{"formula": "bare W(110) surface", "case": "one impact of a neutral 25 eV F atom, incident along the normal, on a line that passes 0.87 Å from W at the top and 0.84 Å from W 2.1 Å below the top, slab at 0 K", "xc": "r²SCAN molecular dynamics", "remark": "one trajectory, not a mean", "d_max(F) below the top atom of the target (negative above it) [angstrom]": -0.68, "nearest approach of the impinging particle to any tungsten atom [angstrom]": 1.30, "largest kinetic energy acquired by a recoiling W atom of the target [eV]": 4.43}
{"formula": "bare Mo(110)", "case": "one impact of a neutral 25 eV F atom, incident along the normal, on a line that passes 0.87 Å from Mo at the top and 0.84 Å from Mo 2.1 Å below the top, slab at 0 K", "xc": "r²SCAN molecular dynamics", "remark": "one trajectory, not a mean", "d_max(F) below the top atom of the target (negative above it) [angstrom]": -0.51, "nearest approach of the impinging particle to any molybdenum atom [angstrom]": 1.29, "largest kinetic energy acquired by a recoiling Mo atom of the target [eV]": 6.90}